{"compound": "HfZr2SiN2", "space_group": "Amm2", "method": "GGA-PBEsol", "density [g/cm³]": 6.973, "mean distance to the nearest neighbour [Å]": 2.237, "lattice constant a [Å]": 3.189, "lattice constant b [Å]": 5.916, "lattice constant c [Å]": 10.53, "mean distance from the Si site to its 3 nearest neighbours [Å]": 2.890}
{"compound": "ZrW2MoSe8", "space_group": "P-6m2", "method": "PBE+D3(BJ)", "density [g/cm³]": 7.884, "mean distance to the nearest neighbour [Å]": 2.572, "lattice constant a [Å]": 3.366, "lattice constant c [Å]": 25.47, "mean distance from the Zr site to its 6 nearest neighbours [Å]": 2.639}
{"compound": "Pb2HfNbO6", "space_group": "P4/mmm", "method": "GGA-PBE", "density [g/cm³]": 9.284, "mean distance to the nearest neighbour [Å]": 2.214, "lattice constant a [Å]": 5.825, "lattice constant c [Å]": 4.121, "mean distance from the Nb site to its 6 nearest neighbours [Å]": 2.038}
{"compound": "OsFe5Pt2", "space_group": "Cmmm", "method": "GGA-PBE", "density [g/cm³]": 13.74, "mean distance to the nearest neighbour [Å]": 2.622, "lattice constant a [Å]": 7.384, "lattice constant b [Å]": 7.501, "lattice constant c [Å]": 3.751, "mean distance from the Os site to its 12 nearest neighbours [Å]": 2.640}
{"compound": "Al4As3P", "space_group": "P3m1", "method": "GGA-PBEsol", "density [g/cm³]": 3.388, "mean distance to the nearest neighbour [Å]": 2.423, "lattice constant a [Å]": 3.972, "lattice constant c [Å]": 13.05, "mean distance from the P site to its 4 nearest neighbours [Å]": 2.401}
{"compound": "La5LuO9", "space_group": "P3m1", "method": "GGA-PBE", "density [g/cm³]": 7.000, "mean distance to the nearest neighbour [Å]": 2.389, "lattice constant a [Å]": 3.890, "lattice constant c [Å]": 18.35, "mean distance from the Lu site to its 4 nearest neighbours [Å]": 2.263}
{"compound": "LaSc2LuO6", "space_group": "R3", "method": "GGA-PBEsol", "density [g/cm³]": 6.469, "mean distance to the nearest neighbour [Å]": 2.100, "lattice constant a [Å]": 5.594, "lattice constant c [Å]": 14.20}
{"compound": "mercury gallium sulfide (HgGa2S4)", "space_group": "Aem2", "measured": "HgGa2S4 (defect chalcopyrite, I-4): density = 5 g/cm³", "method": "r²SCAN", "density [g/cm³]": 4.870, "mean distance to the nearest neighbour [Å]": 2.303, "lattice constant a [Å]": 7.868, "lattice constant b [Å]": 7.690, "lattice constant c [Å]": 10.56}
{"compound": "MgZn13", "space_group": "Fm-3c", "method": "GGA-PBEsol", "density [g/cm³]": 6.735, "mean distance to the nearest neighbour [Å]": 2.576, "lattice constant a [Å]": 11.99, "mean distance from the Mg site to its 24 nearest neighbours [Å]": 3.480}
{"compound": "Ge2BiSbTe5", "space_group": "P1", "system": "33% unlike-species pairs, P1 ordering", "method": "GGA-PBEsol", "density [g/cm³]": 6.753, "mean distance to the nearest neighbour [Å]": 2.856, "lattice constant a [Å]": 7.330, "lattice constant b [Å]": 7.358, "lattice constant c [Å]": 11.34}
{"compound": "GeBiInTe4", "space_group": "I-4m2", "method": "GGA-PBE", "density [g/cm³]": 6.494, "mean distance to the nearest neighbour [Å]": 2.954, "lattice constant a [Å]": 6.199, "lattice constant c [Å]": 12.07, "mean distance from the In site to its 6 nearest neighbours [Å]": 3.049}
{"compound": "In8N7As", "space_group": "Fmm2", "method": "GGA-PBEsol", "density [g/cm³]": 6.777, "mean distance to the nearest neighbour [Å]": 2.186, "lattice constant a [Å]": 7.230, "lattice constant b [Å]": 14.54, "lattice constant c [Å]": 10.18, "mean distance from the N site to its 4 nearest neighbours [Å]": 2.180}
{"compound": "In3PSb2", "space_group": "P3m1", "method": "GGA-PBEsol", "density [g/cm³]": 5.449, "mean distance to the nearest neighbour [Å]": 2.682, "lattice constant a [Å]": 4.459, "lattice constant c [Å]": 10.96, "mean distance from the P site to its 4 nearest neighbours [Å]": 2.638}
{"compound": "SiGeO2S2", "space_group": "Cmmm", "method": "GGA-PBE", "density [g/cm³]": 4.030, "mean distance to the nearest neighbour [Å]": 2.057, "lattice constant a [Å]": 6.622, "lattice constant b [Å]": 8.057, "lattice constant c [Å]": 3.040, "mean distance from the Si site to its 4 nearest neighbours [Å]": 1.897}
{"compound": "Hf2SSe3", "space_group": "C2", "method": "GGA-PBEsol", "density [g/cm³]": 5.683, "mean distance to the nearest neighbour [Å]": 2.452, "lattice constant a [Å]": 8.270, "lattice constant b [Å]": 10.70, "lattice constant c [Å]": 8.265, "β of the conventional cell [°]": 90.31}
{"compound": "LaBiAl2O6", "space_group": "P4/nbm", "method": "r²SCAN", "density [g/cm³]": 7.659, "mean distance to the nearest neighbour [Å]": 2.017, "lattice constant a [Å]": 5.330, "lattice constant c [Å]": 7.599}